crystal; symmetry; theory; lattice parameter a [Å]; lattice parameter c [Å]; ρ [g cm⁻³]; mean nearest-neighbour distance [Å]; smallest first-neighbour distance of palladium [Å]; maximum distance from Pd to its first-shell neighbors [Å]
Pd2AuBi4; R-3m; r2SCAN meta-GGA; 4.602; 28.76; 11.76; 2.852; 2.788; 3.043